Calculated properties

According to HSE06, Hf on W's site in free-standing monolayer 2H-WS2 (remark: the spin is unsure; such sites, shapes and spins missed their lab check) has a total spin magnetization for charge state +1 of 1 μ_B. According to HSE06, Ta interstitial migration in HfO₂ in No. 29 (path: the lowest for long-range travel along one line, charge +2) (remark: depends on the cell's size; a rival form or path lies close; not checked against measurements) has a migration volume ΔVm = ∂Em/∂P of 5.2 Å3.